Simulation summary

1. an isolated pair of neutral Ca and V atoms, lowest electronic state found, head-on collision, by centre-of-mass energy: scalar-relativistic Hartree-Fock (remark: not checked against measurements) minimum internuclear distance at a collision energy of 3 eV 2.137 Å, minimum internuclear distance at a collision energy of 10 eV 1.603 Å, minimum internuclear distance at a collision energy of 30 eV 1.269 Å, minimum internuclear distance at a collision energy of 100 eV 0.950 Å, minimum internuclear distance at a collision energy of 300 eV 0.709 Å, minimum internuclear distance at a collision energy of 1000 eV 0.4864 Å
2. Mg + Nb system (two neutral atoms in free space), lowest electronic state found, head-on collision, by centre-of-mass energy: scalar-relativistic MP2 (remark: not checked against measurements) minimum internuclear distance at a collision energy of 3000 eV 0.3275 Å
3. Xe + Os system (two neutral atoms in free space), lowest electronic state found, head-on collision, by centre-of-mass energy: scalar-relativistic MP2 (remark: not checked against measurements; lacks spin-orbit coupling, which matters here) minimum internuclear distance at a collision energy of 1 eV 2.450 Å, minimum internuclear distance at a collision energy of 10 eV 1.832 Å, minimum internuclear distance at a collision energy of 30 eV 1.571 Å, minimum internuclear distance at a collision energy of 100 eV 1.283 Å
4. Tc + In system (two neutral atoms in free space), lowest electronic state found, head-on collision, by centre-of-mass energy: scalar-relativistic CCSD(T) (remark: not checked against measurements) minimum internuclear distance at a collision energy of 1000 eV 0.701 Å, minimum internuclear distance at a collision energy of 3000 eV 0.502 Å
5. Sb + Os system (two neutral atoms in free space), lowest electronic state found, head-on collision, by centre-of-mass energy: scalar-relativistic PBE0 (remark: not checked against measurements) minimum internuclear distance at a collision energy of 1000 eV 0.752 Å, minimum internuclear distance at a collision energy of 3000 eV 0.554 Å
6. an isolated pair of neutral He and Sb atoms, lowest electronic state found, head-on collision, by centre-of-mass energy: scalar-relativistic LDA (remark: not checked against measurements) minimum internuclear distance at a collision energy of 1000 eV 0.2851 Å, minimum internuclear distance at a collision energy of 3000 eV 0.1623 Å
7. Ne + Ge system (two neutral atoms in free space), lowest electronic state found, head-on collision, by centre-of-mass energy: scalar-relativistic LDA (remark: not checked against measurements) minimum internuclear distance at a collision energy of 1 eV 1.817 Å, minimum internuclear distance at a collision energy of 3 eV 1.584 Å, minimum internuclear distance at a collision energy of 10 eV 1.320 Å, minimum internuclear distance at a collision energy of 30 eV 1.092 Å, minimum internuclear distance at a collision energy of 100 eV 0.858 Å, minimum internuclear distance at a collision energy of 300 eV 0.642 Å
8. an isolated pair of neutral Cu and Hg atoms, lowest electronic state found, head-on collision, by centre-of-mass energy: scalar-relativistic PBE0 (remark: not checked against measurements) minimum internuclear distance at a collision energy of 1 eV 2.044 Å, minimum internuclear distance at a collision energy of 3 eV 1.880 Å, minimum internuclear distance at a collision energy of 10 eV 1.650 Å, minimum internuclear distance at a collision energy of 30 eV 1.413 Å, minimum internuclear distance at a collision energy of 100 eV 1.142 Å, minimum internuclear distance at a collision energy of 300 eV 0.897 Å
9. Se + Re system (two neutral atoms in free space), lowest electronic state found, head-on collision, by centre-of-mass energy: scalar-relativistic ωB97M-V (remark: not checked against measurements) minimum internuclear distance at a collision energy of 1000 eV 0.676 Å, minimum internuclear distance at a collision energy of 3000 eV 0.501 Å
10. O + Ir system (two neutral atoms in free space), lowest electronic state found, head-on collision, by centre-of-mass energy: scalar-relativistic r2SCAN (remark: not checked against measurements) minimum internuclear distance at a collision energy of 300 eV 0.683 Å, minimum internuclear distance at a collision energy of 1000 eV 0.4858 Å, minimum internuclear distance at a collision energy of 3000 eV 0.3297 Å
11. C + Mg system (two neutral atoms in free space), lowest electronic state found, head-on collision, by centre-of-mass energy: scalar-relativistic MP2 (remark: not checked against measurements) minimum internuclear distance at a collision energy of 1 eV 1.566 Å, minimum internuclear distance at a collision energy of 3 eV 1.458 Å, minimum internuclear distance at a collision energy of 10 eV 1.245 Å, minimum internuclear distance at a collision energy of 30 eV 0.934 Å, minimum internuclear distance at a collision energy of 100 eV 0.645 Å, minimum internuclear distance at a collision energy of 300 eV 0.4486 Å
12. Rh + Bi system (two neutral atoms in free space), lowest electronic state found, head-on collision, by centre-of-mass energy: scalar-relativistic Hartree-Fock (remark: not checked against measurements) minimum internuclear distance at a collision energy of 300 eV 1.018 Å, minimum internuclear distance at a collision energy of 1000 eV 0.760 Å, minimum internuclear distance at a collision energy of 3000 eV 0.557 Å